Ga2AlN3 (Pm) by DFT (PBEsol) → mean bond length at the N site for 4-fold coordination 1.931 Å
Al2InGa3As2N4 (P1) by DFT (PBEsol) → mean bond length at the N site for 4-fold coordination 2.001 Å